Computed values

## Cu2HgSnTe2Se2 in C2, Dy on Hg's site
HSE06 results
remark: 4f levels left out
(+1/0) level relative to the valence band maximum: 0.37 eV
(+1/0) level's depth below the conduction band minimum: 0.00 eV

## Al2Sr2O5 in Ima2, orthorhombic, missing O atom, crystallographic site 8c, frac. coords. [0.01, 0.75, 0.25]
DD-RSH-CAM results
remark: further charges may be stable
(+2/+1) level relative to the valence band maximum: 4.28 eV
(+2/+1) level's depth below the conduction band minimum: 2.03 eV
(+1/0) level relative to the valence band maximum: 4.96 eV
(+1/0) level's depth below the conduction band minimum: 1.35 eV

## TaSmNaKO5 in P4/nmm, tetragonal, missing K atom
r2SCAN with HSE06 band edges results
remark: further charges may be stable; 4f levels left out
(0/−1) level relative to the valence band maximum: 1.14 eV
(0/−1) level's depth below the conduction band minimum: 3.94 eV

## TiMg3BaN4 in Cm, monoclinic, N-site C, 2a (0.62, 0, 0.37)
HSE06 results
(+1/0) level relative to the valence band maximum: 0.50 eV
(+1/0) level's depth below the conduction band minimum: 2.82 eV
(0/−1) level relative to the valence band maximum: 1.21 eV
(0/−1) level's depth below the conduction band minimum: 2.11 eV

## GaZnLa3Se7 in P63, hexagonal, Zn-site Al
r2SCAN+rVV10 with HSE06 band edges results
(+1/0) level relative to the valence band maximum: 1.22 eV
(+1/0) level's depth below the conduction band minimum: 1.24 eV
(0/−1) level relative to the valence band maximum: 1.69 eV
(0/−1) level's depth below the conduction band minimum: 0.76 eV

## ceria (CeO2), interstitial Mo
HSE06 results
(+6/+4) level relative to the valence band maximum: 1.37 eV
(+6/+4) level's depth below the conduction band minimum: 2.14 eV
(+4/+3) level relative to the valence band maximum: 1.85 eV
(+4/+3) level's depth below the conduction band minimum: 1.66 eV
(+3/+2) level relative to the valence band maximum: 1.96 eV
(+3/+2) level's depth below the conduction band minimum: 1.55 eV

## dithorium oxide phosphate (Th2O(PO4)2) in Cmce, orthorhombic, missing O atom, 4a (0, 0, 0)
HSE06 results
(+2/+1) level relative to the valence band maximum: 3.72 eV
(+2/+1) level's depth below the conduction band minimum: 3.23 eV
(+1/0) level relative to the valence band maximum: 5.42 eV
(+1/0) level's depth below the conduction band minimum: 1.53 eV
(0/−1) level relative to the valence band maximum: 6.55 eV
(0/−1) level's depth below the conduction band minimum: 0.40 eV

## La2OSeF2 in R-3m, rhombohedral, La-site Zr, crystallographic site 6c, frac. coords. [0, 0, 0.13]
r2SCAN with HSE06 band edges results
remark: further charges may be stable
(+1/−1) level relative to the valence band maximum: 3.20 eV
(+1/−1) level's depth below the conduction band minimum: 0.56 eV

## Li3DySb2 in P-3m1, Zr on Dy's site
r2SCAN with HSE06 band edges results
remark: 4f levels left out
(+1/0) level relative to the valence band maximum: 0.01 eV
(+1/0) level's depth below the conduction band minimum: 0.11 eV

## Sr2CaMoO6 in P21/c, La on Ca's site
HSE06 results
remark: further charges may be stable
(+2/+1) level relative to the valence band maximum: 0.78 eV
(+2/+1) level's depth below the conduction band minimum: 3.00 eV

## h-BN in P63/mmc, Mg on B's site next to Mg on B's site
r²SCAN results
remark: Mg_B–Mg_B(+2) can rearrange into a lower defect; the host may rearrange around Mg_B–Mg_B(+2); the host may rearrange around Mg_B–Mg_B(+1); Mg_B–Mg_B can rearrange into a lower defect
(+2/+1) level relative to the valence band maximum: -0.44 eV

## TiZrCa2Si2O10 in P-1, triclinic, Ca-site Eu
r2SCAN with HSE06 band edges results
remark: further charges may be stable
(+1/0) level relative to the valence band maximum: 3.04 eV
(+1/0) level's depth below the conduction band minimum: 1.97 eV